Simulation summary

Calculations on CsCd4Bi3 (P4/mmm) with DFT (r2SCAN) yield a density of 7.306 g/cm^3, a ⟨dNN⟩ of 3.120 Å, an a of 4.846 Å, a unit-cell edge length c of 11.70 Å and a Cd-site bond length averaged over the 9 nearest neighbours of 3.299 Å.

With DFT (r2SCAN), we obtain for LiAgInCl3 (Imm2) a density of 3.858 g/cm^3, a ⟨dNN⟩ of 2.598 Å, an average distance from Li to its 5 nearest neighbors of 2.519 Å and an average distance from Ag to its 5 nearest neighbors of 2.683 Å.

Calculations on GeSbSe₃ (R3m, #160) with rVV10 yield a density of 5.505 g/cm^3, a ⟨dNN⟩ of 2.789 Å, an a of 3.964 Å, a unit-cell edge length c of 28.68 Å and an average first-shell bond length around the Se site of 2.871 Å.

With DFT (r2SCAN), we obtain for In2Al3As4P (R3m) a density of 4.348 g/cm^3, a ⟨dNN⟩ of 2.479 Å, an a of 4.102 Å, a unit-cell edge length c of 50.43 Å and a P-site bond length averaged over the 4 nearest neighbours of 2.489 Å.

Calculations on H₂Br₃ (Fdd2, #43) with rVV10 yield a density of 3.469 g/cm^3, a lattice constant b of 23.53 Å and a unit-cell edge length c of 14.87 Å.

Calculations on ScCuSSe (P3m1, #156) with DFT (r2SCAN) yield a density of 4.612 g/cm^3, a ⟨dNN⟩ of 2.365 Å, an a of 3.856 Å, a unit-cell edge length c of 6.138 Å and a Sc-site bond length averaged over the 6 nearest neighbours of 2.673 Å.

With DFT (r2SCAN), we obtain for K2SCl4I2 (I4/m) a density of 2.994 g/cm^3, a ⟨dNN⟩ of 2.640 Å, an a of 7.354 Å, a unit-cell edge length c of 10.38 Å and a mean nearest-neighbour (NN) separation for iodine of 2.733 Å.

With DFT (r2SCAN), we obtain for Zr₄Si₄Se₃S (I4mm, #107) a density of 5.554 g/cm^3, a ⟨dNN⟩ of 2.656 Å, an a of 5.039 Å, a unit-cell edge length c of 17.57 Å, an average distance from S to its 5 nearest neighbors of 2.844 Å and an average distance from Se to its 5 nearest neighbors of 2.868 Å.

Calculations on HfTiS₄ (Imma, #74) with DFT (r2SCAN) yield a density of 4.596 g/cm^3, a ⟨dNN⟩ of 2.460 Å, an a of 6.998 Å, a lattice constant b of 7.272 Å, a unit-cell edge length c of 10.07 Å and an average distance from Ti to its 6 nearest neighbors of 2.446 Å.

Calculations on PbHgS₂ (Amm2, #38) with r2SCAN+rVV10 yield a density of 8.059 g/cm^3, a ⟨dNN⟩ of 2.680 Å, an a of 3.845 Å, a lattice constant b of 3.764 Å, a unit-cell edge length c of 13.44 Å and an average first-shell bond length around the Hg site of 2.526 Å.

With DFT (PBEsol), we obtain for Sn₄PbSe₅ (I4/m, #87) a density of 6.686 g/cm^3, a ⟨dNN⟩ of 2.962 Å, an a of 9.457 Å, a unit-cell edge length c of 5.982 Å and a Pb-site bond length averaged over the 5 nearest neighbours of 3.019 Å.

Calculations on Ni8Ga (I4/mmm) with DFT (r2SCAN) yield a density of 9.252 g/cm^3, a ⟨dNN⟩ of 2.453 Å, an a of 7.422 Å, a unit-cell edge length c of 3.514 Å and a Ni-site bond length averaged over the 12 nearest neighbours of 2.476 Å.

With DFT (r2SCAN), we obtain for Ta₃Mo (Fm3̄m, #225) a density of 15.33 g/cm^3, a ⟨dNN⟩ of 2.822 Å, an a of 6.517 Å and a Mo-site bond length averaged over the 8 nearest neighbours of 2.822 Å.

Calculations on PdRh₂ (I4/mmm, #139) with DFT (r2SCAN) yield a density of 12.23 g/cm^3, a ⟨dNN⟩ of 2.661 Å, an a of 2.712 Å, a unit-cell edge length c of 11.53 Å and a Pd-site bond length averaged over the 12 nearest neighbours of 2.741 Å.

Calculations on Mo₇Ir (I4/mmm, #139) with DFT (r2SCAN) yield a density of 11.59 g/cm^3, a ⟨dNN⟩ of 2.706 Å, an a of 4.439 Å, a unit-cell edge length c of 12.57 Å and a Mo-site bond length averaged over the 8 nearest neighbours of 2.716 Å.

Calculations on Fe₉AlZn₂ (P3̄m1, #164) with DFT (r2SCAN) yield a density of 7.566 g/cm^3, a ⟨dNN⟩ of 2.574 Å, an a of 5.151 Å, a unit-cell edge length c of 6.306 Å, an average distance from Zn to its 12 nearest neighbors of 2.575 Å and an average distance from Al to its 12 nearest neighbors of 2.575 Å.

Calculations on Sc3C2 (R-3m) with DFT (r2SCAN) yield a density of 3.135 g/cm^3, a ⟨dNN⟩ of 2.241 Å, an a of 3.362 Å, a unit-cell edge length c of 25.80 Å and a C-site bond length averaged over the 6 nearest neighbours of 2.310 Å.

Calculations on Pb3GeS4 (Amm2) with DFT (r2SCAN) yield a density of 6.816 g/cm^3, a ⟨dNN⟩ of 2.605 Å, an a of 8.358 Å, a lattice constant b of 4.088 Å, a unit-cell edge length c of 11.73 Å and an average first-shell bond length around the Ge site of 2.327 Å.

Calculations on In2STeSe (Cc) with DFT (r2SCAN) yield a density of 4.934 g/cm^3, a ⟨dNN⟩ of 2.539 Å, an a of 7.324 Å, a lattice constant b of 12.45 Å, a unit-cell edge length c of 7.323 Å and a conventional unit-cell parameter β of 109.2 deg.

Calculations on Lu₂Ga₂SiGe₃O₁₄ (C2/m, #12) with DFT (r2SCAN) yield a density of 7.308 g/cm^3, a ⟨dNN⟩ of 1.880 Å, an a of 11.57 Å, a lattice constant b of 6.807 Å, a unit-cell edge length c of 6.696 Å and a conventional unit-cell parameter β of 124.2 deg.

Calculations on magnesium orthostannate (P3̄m1, #164) with DFT (r2SCAN) yield a density of 4.568 g/cm^3, a ⟨dNN⟩ of 1.976 Å, an a of 6.081 Å, a unit-cell edge length c of 5.253 Å and a Sn-site bond length averaged over the 4 nearest neighbours of 1.958 Å. Experiment gives Mg2SnO4 (Fd-3m) a density of 4.74 g/cm³.

With DFT (r2SCAN), we obtain for InAg6Al (P4/mmm) a density of 9.355 g/cm^3, a ⟨dNN⟩ of 2.867 Å, an a of 5.928 Å, a unit-cell edge length c of 3.985 Å and an In-site bond length averaged over the 12 nearest neighbours of 2.950 Å.

With DFT (PBEsol), we obtain for Sc₂CuRu (P4/mmm, #123) a density of 6.537 g/cm^3, a ⟨dNN⟩ of 2.759 Å, an average distance from Ru to its 8 nearest neighbors of 2.759 Å and an average distance from Cu to its 8 nearest neighbors of 2.759 Å.

With DFT (r2SCAN), we obtain for BaSc2O2 (I4/mmm) a density of 3.506 g/cm^3, a ⟨dNN⟩ of 2.433 Å, an a of 3.826 Å, a unit-cell edge length c of 16.78 Å and a Sc-site bond length averaged over the 4 nearest neighbours of 2.085 Å.

Calculations on Al₂SeSTe (Cc, #9) with DFT (r2SCAN) yield a density of 3.557 g/cm^3, a ⟨dNN⟩ of 2.373 Å, an a of 10.23 Å, a lattice constant b of 10.18 Å, a unit-cell edge length c of 7.202 Å and a conventional unit-cell parameter β of 133.2 deg.

With DFT (r2SCAN), we obtain for Be₃Zn₅S₈ (P3m1, #156) a density of 3.586 g/cm^3, a ⟨dNN⟩ of 2.212 Å, an a of 3.673 Å, a unit-cell edge length c of 24.19 Å and a Be-site bond length averaged over the 4 nearest neighbours of 2.188 Å.

Calculations on YCuOS (P4/nmm, #129) with DFT (PBEsol) yield a density of 5.685 g/cm^3, a ⟨dNN⟩ of 2.290 Å, an a of 3.781 Å, a unit-cell edge length c of 8.193 Å and a S-site bond length averaged over the 4 nearest neighbours of 2.373 Å.

Calculations on Be₅Zn (F4̄3m, #216) with DFT (r2SCAN) yield a density of 3.403 g/cm^3, a ⟨dNN⟩ of 2.236 Å, an a of 5.996 Å and a Zn-site bond length averaged over the 16 nearest neighbours of 2.514 Å.

With r2SCAN+D3(BJ), we obtain for GeSSe (Pmn2₁, #31) a density of 4.766 g/cm^3, a ⟨dNN⟩ of 2.441 Å, an a of 3.508 Å, a lattice constant b of 6.052 Å, a unit-cell edge length c of 12.06 Å and a Ge-site bond length averaged over the 6 nearest neighbours of 2.479 Å. In experiments on GeSSe (α), the density is 4 g/cm³.

Calculations on SrPdBr₆ (R3̄m, #166) with DFT (r2SCAN) yield a density of 4.070 g/cm^3, a ⟨dNN⟩ of 2.572 Å, an a of 11.25 Å, a unit-cell edge length c of 7.516 Å and an average first-shell bond length around the Br site of 2.498 Å.

With DFT (r2SCAN), we obtain for L12 NbRh₃ a density of 11.54 g/cm^3, a ⟨dNN⟩ of 2.734 Å, an a of 3.866 Å and a Rh-site bond length averaged over the 12 nearest neighbours of 2.734 Å. Measurements on it find a = 3.865 Å (L1_2).

Calculations on TaZrC₂ (R3m, #160) with DFT (PBEsol) yield a density of 10.22 g/cm^3, a ⟨dNN⟩ of 2.242 Å, an a of 3.166 Å, a unit-cell edge length c of 16.63 Å and a Zr-site bond length averaged over the 6 nearest neighbours of 2.361 Å.